formula  symmetry  system  functional  remark  result
SrIn2I4  C2/m  -  HSE12  -  theoretical direct band gap 3.486 eV
Sc4Ru3Pd  P4/mmm  point defect Ag_Pd, 1 in 4  r2SCAN  -  substitution energy E_sub 1.25 eV
MgSc4C2S  P-6m2  (11-20)-oriented surface, 8.4 Å film  SCAN+rVV10  -  workfunction 3.27 eV
Ir3NiB3  R-3  neutral Ni-on-Ir antisite, 28-atom cell, from the pure elements  SOGGA  doubtful: it includes the strain energy of another functional's geometry  ΔE_f 0.13 eV